tetragonal HfO6Pb2Sn in P4/mmm, tetragonal was studied in r2SCANh, where its computed E_gap equals 3.65 eV. Within DFT (PBEsol), NaCl-type sodium bromide ((001) in-plane biaxial strain of -2.4%) is found to have a hole eff. mass (directional harmonic avg.) of 0.920 m₀, a total energy per atom referenced to zero strain of 5.389 meV per atom and a half-trace of the in-plane stress tensor (compression negative) of -1.457 GPa.